First-principles data

r²SCAN+U gives LiMo2O12P3 (P-1) a volume per atom of 13 Å³ per atom.

r²SCAN gives F4HgTl2 (Cmmm) a volume per atom of 23 Å³ per atom.